Computed values

crystal & case & method & remark & result \\
\hline
NbOI2-type NbOCl2 monolayer & lowest form kept from a search in a 1×2 cell, on the polar form's lattice, space group Pm & r2SCAN+rVV10 & not checked against measurements; only roughly relaxed, and may have returned to the polar or another known form & energy difference ΔE (this structure minus the polar one) 3.00 meV per 8-atom cell; magnitude of the electrostatic potential step across it 0.000 V; height difference h between the uppermost and lowermost atomic planes 3.91 Å \\
NbOI2-type NbOBr2 monolayer & -2% biaxial strain, nonpolar reference structure in the polar cell & DFT (LDA) & not checked against measurements; it has no polar well & energy difference ΔE (this structure minus the polar one) 0.0 meV per 8-atom cell \\
NbOI2-type monolayer NbOI2 & at +2% strain along the metal-oxygen chain axis with the other axis held, in a form with the cell's two metals shifted opposite ways, on the polar form's lattice & DFT-PBEsol & not checked against measurements & energy difference ΔE (this structure minus the polar one) 5.31 meV per 8-atom cell \\